Calculated properties

1. geminal-silanol-terminated α-quartz SiO2(0001) (9.7 OH nm⁻²), etch step (*O)SiF3 + PF5(g) → *OPF4 + SiF4(g) (PF5 breaking the last Si-O back bond; once the site has reacted with 1 HF), 1.44 nm² supercell: rev-vdW-DF2//r2SCAN+rVV10 (remark: not checked against measurements; includes a rearrangement after desorption; other bonds change too) desorption energy of the gaseous product -2.15 eV